DFT results

monoclinic Pt₁₆Au₂Ag₉ in Cm, intermediate defect pair | r2SCAN | density of states within about 0.4 eV of the Fermi level 0.868 states/eV per atom | interaction energy of the pair (negative for attraction) 0.009 eV